DFT results

Calculations on LaCdZnAl2 in I-4m2 with DFT-PBEsol yield a formation enthalpy of -0.36 eV/atom.

Calculations on KAlSe2O8 in C2/m with rMS-RPBEl yield a mean atomic volume of 15.8 Å³ per atom.

Calculations on monoclinic BeMg₃SeTeS₂ in Cm (ε_[010] = +0.8%, uniaxial) with hybrid DFT (HSE06) yield a theoretical band gap of 3.46 eV.

Calculations on tetragonal LuIrSi₃ in I4mm with PET-OMat-S (machine-learned potential) yield a mean atomic volume of 16.8 Å³ per atom.